Simulation summary

HSE06 hybrid DFT predicts that Ga3AlNBi3 [Pmm2] has a formation energy from the elements of 0.12 eV/atom. DFT (PBEsol) gives ordered SrHf₀.₅Zr₀.₅F₆ [C222] a formation energy from the elements of -3.87 eV/atom. r2SCAN+D3(BJ) predicts that K₆H₄ClF [C2/m] has a formation energy from the elements of -1.07 eV/atom. PBEsol+D3(BJ) predicts that ordered LiMg₀.₅Hg₀.₅F₃ [P4/mmm] (remark: doubtful: it includes the strain energy of another functional's geometry) has a formation energy from the elements of -2.28 eV/atom. DFT-LDA gives PtCo₂Ni₂Al₅ [R3m] (remark: doubtful: it includes the strain energy of another functional's geometry) a formation energy from the elements of -0.72 eV/atom. MACE-MPA-0 (machine-learned potential) gives Ni₂Pd₂Au₃In₂ [P-1] (P-1 order with 57% unlike pairs) a formation energy from the elements of -0.19 eV/atom. DFT (PBEsol) predicts that Mn2Au4Ag3 [C2/m] has a formation energy from the elements of 0.00 eV/atom. r2SCAN meta-GGA gives InZrSc5Sn [Amm2] a formation energy from the elements of -0.40 eV/atom.